Calculations on missing O atom with F added, near the boundary of amorphous Al2O3 on amorphous InGaZnO4 (5.1 angstroms inside the Al2O3 (amorphous) from interface 1) with HSE06 hybrid DFT (remark: one site in one model; not checked against measurements) yield a F binding energy at fixed charge state q = +1 (free-atom reference, positive = bound) of 7.12 eV.

With r2SCAN meta-GGA, we obtain for an O vacancy with added F near the interface of amorphous Al2O3 on amorphous InGaZn4O7 (1.0 Å into the amorphous InGaZn4O7 from interface 1) (remark: one site in one model; not checked against measurements) a F binding energy at fixed charge state q = +1 (free-atom reference, positive = bound) of 6.50 eV.

Calculations on missing O atom with F added, near the boundary of amorphous SiO2 on amorphous InGaZnO4 (1.3 angstroms inside the InGaZnO4 (amorphous) from interface 1) with HSE06 hybrid DFT (remark: one site in one model; not checked against measurements) yield a F binding energy at fixed charge state q = +1 (free-atom reference, positive = bound) of 5.91 eV.